Simulation summary

a calculation of effective masses (r2SCAN on HSE06's structure, without spin-orbit coupling) gives HfMgN2 (space group I41/amd, no. 141) a ⟨mh*⟩ of 0.63 m0, a mh* along the lightest direction of 0.59 m0, a mh* along the heaviest direction of 0.73 m0, a valence-band DOS effective mass of 1.36 m0, a splitting between the top two valence bands at the VBM of 0.00 eV and a minimum splitting between the top two valence bands near the VBM of 0.00 eV. r2SCAN+rVV10, without spin-orbit coupling, averaged at 300 K, over all directions gives I6Li2Tc (space group R-3, no. 148) a ⟨mh*⟩ of 1.35 m0. a calculation of effective masses (r2SCAN on HSE06's structure, without spin-orbit coupling) predicts that Y2Se3 (space group Fddd) has a ⟨mh*⟩ of 0.93 m0, a mh* along the lightest direction of 0.85 m0, a mh* along the heaviest direction of 1.02 m0, a valence-band DOS effective mass of 1.66 m0, a splitting between the top two valence bands at the VBM of 0.01 eV and a minimum splitting between the top two valence bands near the VBM of 0.00 eV. r2SCAN, averaged at 300 K, over all directions gives HgMgS4Zn2 (space group I-42m, no. 121) a ⟨mh*⟩ of 0.91 m0.